First-principles data

hybrid DFT (HSE06) gives ZnTiLa2Sb2O2 (space group No. 115) (remark: without LO-TO splitting) an ω_max(Γ) of 403 1/cm.
PBE+U predicts that V4RbO9 (space group No. 40) has a theoretical lowest unoccupied minus highest occupied band energy on the Brillouin-zone sampling grid (can exceed the band gap, 0 if smaller than 0.1 eV) of 1.39 eV.